DFT results

Formula, Space group, System, Method, Remark, Calculated band gap [eV], experimental value
B6InN7, "Fmm2, orthorhombic", -, DFT (LDA), -, 2.78, -
NiFe, C2/m, -, DFT (r2SCAN), -, 0.00, -
Ag2In, "Pmm2, orthorhombic", under biaxial strain of +2.4% in the (100) plane, DFT-PBEsol, -, 0.00, -
Ga6SSe2Te3, -, "two-dimensional structure, biaxially strained in plane by +2%", HSE06@PBE, -, 1.97, -
CuGaSSe, "Cc, monoclinic", P = 4 GPa, RPBE, -, 0.87, "CuGaSSe (I-42d) at ambient pressure: optical gap = 1.92 eV (temperature not clearly stated, probably 77 K, absorption)"
Zr2S3Se, Cm, -, GFN1-xTB (tight binding), doubtful: it relaxed to a cell whose proportions differ from the given one's by over 8%, 0.02, -
ceria (CeO2), Fm-3m, -, HSEsol, -, 3.61, band gap = 3.2 eV (approximate value)
HfSSe, "P3m1, trigonal", -, HSEsol, -, 1.17, -